First-principles data

At the DD-PBE0 level, H at an interstitial site in amorphous In-Ga-Zn oxide (In:Ga:Zn = 5:1:3 at. ratio) (remark: a learned potential made the glass; not checked against measurements; some of its traps are shallow in r2SCAN, and may ionise in a larger cell) shows a spread (1σ) of the +1/-1 defect transition level over sites of 0.17 eV.

At the HISS level, O at an interstitial site in amorphous In-Ga-Zn oxide (In:Ga:Zn = 3:1:2 at. ratio) (remark: a learned potential made the glass; not checked against measurements, and a related check on crystals missed) shows a spread (1σ) of the 0/-2 defect transition level over sites of 0.18 eV and a standard deviation σ of the site-resolved (0/-2) charge-state transition levels referenced to the valence-band maximum of 0.18 eV.